DFT results

| crystal | space group | case | measured | method | remark | calculated minimum direct band gap [eV] |
|---|---|---|---|---|---|---|
| CuPt-ordered GaInAs2 | R3m, no. 160 | (11-20) facet, 4.2 Å film | Ga0.5In0.5As (alloy, F-43m): band gap = 0.72 eV (polycrystal, 300 K, direct, n = 5e16 to 2.5e18 cm-3, photoconductivity) | HSEsol | - | 2.341 |
| Cd2PCl | R3m | (11-20) surface, 4.3 Å film | - | r²SCAN+D4 | - | 2.700 |
| Sc2SeTe2 | R-3m, no. 166 | 2D sheet, 1 layer | - | PBE+D3(BJ) | doubtful: the gap is so narrow that the bands may be crossed or inverted | 0.891 |
| zinc selenide | - | (110) surface slab, about 8 Å thick | - | DFT-HSE06 | - | 3.018 |
| niobium oxyphosphate | P4/nmm, no. 129 | - | - | PBE0@PBE | - | 6.425 |
| InGaAsBi | R3m, no. 160 | (11-20) facet, 11.0 Å film | - | HSE06+D4 | - | 0.851 |
| WSeTe | P-3m1, no. 164 | 2D sheet, 4 layers | - | HSE06@PBE | - | 1.737 |
| 1T-tin diselenide | - | 2D sheet, 3 layers | bulk SnSe2 (CdI2 type, P-3m1): smallest direct gap = 1.62 eV (single crystal, 300 K, forbidden direct transitions, optical absorption edge) | DFT-HSE06 | - | 1.556 |